Calculated properties

Crystal & Symmetry & Method & Result \\
\hline
Ti$_{4}$AuIn & Cmmm & r²SCAN & real part of the relative permittivity at 633 nm -0.39; optical dielectric constant (imaginary part, 633 nm) 25 \\
ScSnO$_{2}$F & P4mm & r²SCAN+SOC & energy separation of the spin-split valence bands 0.00 meV; valence-band spin-splitting constant 0.09 eV Å; conduction-electron spin splitting 5 meV; conduction-band spin-splitting coefficient α 0.21 eV Å \\